Computed values

PBEsol+D3(BJ) predicts that Cs2CdGeS2O2 (C2, no. 5) (remark: doubtful: it includes the strain energy of another functional's geometry) has an energy of mixing from Cs2CdGeO4 and Cs2CdGeS4 in the I-4 structure of 61.60 meV/atom.